First-principles data

According to r²SCAN, ordered Sn₀.₃Si₀.₇ (I4̄m2) (+3% [110] uniaxial strain, lateral dimensions fixed) has a mean distance to the nearest neighbour of 2.496 Å, a shortest distance from Sn to its first shell of neighbours of 2.585 Å and a longest distance from Sn to its first shell of neighbours of 2.761 Å.